Simulation summary

O4 Pt1 Sn1 (space group P2/m, monoclinic), neutral vacancy on the O sublattice (next to 2 Pt and 1 Sn), 24 atoms per supercell | DD-RSH-CAM | calculated width of the largest electronic gap close to E$_F$ 1.908 eV | calculated energy gap between occupied and unoccupied states 1.908 eV
rubidium chlorochromate (space group P2$_1$/c, monoclinic) | DD-PBE0 | calculated width of the largest electronic gap close to E$_F$ 5.947 eV | calculated energy gap between occupied and unoccupied states 5.947 eV
Ag2Ga2STe3 (space group C2), P substituting for Te (site 1 of 2), 1 in 12 | HSE06 | calculated width of the largest electronic gap close to E$_F$ 0.828 eV | calculated energy gap between occupied and unoccupied states 0.418 eV | total magnetization of the cell 1 μB | max. atomic spin moment m$_s$ 0.308 μB
NaNiO6I (space group P312) | HSE06 | calculated width of the largest electronic gap close to E$_F$ 3.291 eV | calculated energy gap between occupied and unoccupied states 3.291 eV
Mn3 O6 W1 (space group R$\bar{3}$, rhombohedral), substitutional Mo impurity at the W site (site 1 of 2), 1 out of 4 | HSE06 (remark: not the ground state) | calculated width of the largest electronic gap close to E$_F$ 1.778 eV | calculated energy gap between occupied and unoccupied states 1.778 eV | total magnetization of the cell 60 μB | max. atomic spin moment m$_s$ 4.555 μB
chalcopyrite cadmium tin phosphide, substitutional Te impurity at the Sn site, 1 out of 8 | B1WC | calculated width of the largest electronic gap close to E$_F$ 0.582 eV | calculated energy gap between occupied and unoccupied states 0.582 eV [measured: undoped CdSnP2 (chalcopyrite, I-42d): band gap = 1.17 eV (direct, lowest interband transition A)]
ScAlO3 perovskite (space group Pnma), Li substituting for Al, 1 in 8 | r²SCAN | calculated width of the largest electronic gap close to E$_F$ 4.883 eV | calculated energy gap between occupied and unoccupied states 0.000 eV
tetragonal silver gallium sulfide | RS-DDH | calculated width of the largest electronic gap close to E$_F$ 2.312 eV | calculated energy gap between occupied and unoccupied states 2.312 eV [measured: band gap = 2.7 eV (300 K, thermal gap)]